Calculated properties

| Compound | Symmetry | Case | Theory | Result |
|---|---|---|---|---|
| GaSnSbO6 | P312 | - | r²SCAN | density 6.80 g/cm³; cohesive energy 4.62 eV/atom |
| orthorhombic ordered GeAs$_{0.5}$P$_{1.5}$ | Pnma | - | r²SCAN | density 3.63 g/cm³; cohesive energy 3.47 eV/atom |
| BeCrF6 | R-3 | - | r²SCAN+U | density 3.66 g/cm³; energy above competing phases 95 meV/atom |
| rhombohedral Ti$_{4}$InB$_{4}$C | R3m | - | r²SCAN | density 5.45 g/cm³; cohesive energy 6.27 eV/atom; states at Fermi level 0.249 per eV per atom |
| RbNaMg2F6 | Amm2 | - | r²SCAN | density 3.57 g/cm³; cohesive energy 4.55 eV/atom |
| trigonal SrBeAsH | P3m1 | - | r²SCAN | density 4.39 g/cm³ |
| rhombohedral Cs$_{2}$TlSbI$_{6}$ | R$\bar{3}$ | - | r²SCAN+rVV10 | density 4.76 g/cm³; energy above competing phases 33 meV/atom; cohesive energy 2.56 eV/atom |
| cubic ordered MnSe$_{0.75}$S$_{0.25}$ | P$\bar{4}$3m | - | r²SCAN+rVV10 | density 4.31 g/cm³; energy above competing phases 21 meV/atom; cohesive energy 4.08 eV/atom |
| tetragonal SrPd$_{2}$Al$_{2}$ | I4/mmm | - | PBEsol | density 5.97 g/cm³; states at Fermi level 0.48 per eV per atom |
| orthorhombic Lu$_{2}$NiSn$_{6}$ | Cmmm | nonmagnetic calculation | r²SCAN | density 8.86 g/cm³; cohesive energy 4.05 eV/atom; states at Fermi level 0.313 per eV per atom |
| β-Ag$_{3}$VO$_{4}$ | - | - | r²SCAN+rVV10 | density 6.11 g/cm³; energy above competing phases 46 meV/atom; cohesive energy 4.46 eV/atom |
| orthorhombic CaNi$_{2}$Si | Pnma | - | r²SCAN | density 5.06 g/cm³; energy above competing phases 74 meV/atom; cohesive energy 4.49 eV/atom; states at Fermi level 0.49 per eV per atom |